| crystal | case | functional | remark | result |
|---|---|---|---|---|
| In-Ga-Zn oxide (amorphous, 1:3:6 metal atomic ratio) | O atom (bonded to 2 Ga and 2 Zn; to 1 Ga and 2 Zn without the defect; 3.62 Å from the defect) at an O vacancy (charge +2; the missing O was bonded to 1 Ga and 3 Zn; nearest metals Zn at 2.0 Å, Zn at 2.1 Å, Zn at 2.1 Å, Ga at 2.5 Å and Zn at 3.2 Å) | HSE06 on r²SCAN geometries | such values missed their lab check; a learned potential made the glass | NQCC C_Q for ¹⁷O -1.98 MHz |
| one Hf atom on free-standing monolayer 1H-MoTe2 with two Te vacancies, one in each face and as close as they can be | - | r²SCAN+rVV10 | this method missed its lab check; at its deepest site the atom has taken the place of one Mo, which it pushed off | depth of the deepest binding site below the free-atom energy (positive if bound) 6.55 eV; energy at the most stable site relative to bulk Hf 0.14 eV; relative energy of the deepest site (zero: adatom on pristine sheet) -4.41 eV |
| 4H-SiC (P63mc) with Zn on 2.78% of the C sites (1.3×10²¹ cm⁻³) | periodic array of neutral dopants, site beside 4 Si (hexagonal), at the undoped r2SCAN lattice, site symmetry 3m, no spin-orbit coupling | DFT (r2SCAN) | not checked against measurements; another form is close in energy, and other methods may prefer it | ΔE_VBM (doped minus undoped, host cores aligned) -0.151 eV; spectral weight retained by the valence band edge 81 %; Zn-projected weight of the valence-band edge 0.7 %; ΔE_CBM (doped minus undoped, host cores aligned) 0.070 eV; remaining spectral weight at the bottom of the conduction band 91 %; Zn contribution to the conduction band minimum 4.9 % |
| interstitial-type O defect near the boundary of non-crystalline SiO2 on non-crystalline InGaZnO4 | a-InGaZnO4, distance to interface 1: 4.7 Å, bonded neighbors at q = +2: 1 In, 1 O, 1 Zn, at q = -2: 1 Ga, 1 In, 1 Zn | hybrid DFT (HSE06) | one site in one model; a metastable level; the glass itself may hold the carrier; not converged with the cell's size; this method missed its lab check; includes rebonding | 1D configuration coordinate offset ΔQ, charge states 0/-1 17.9 amu^½ Å |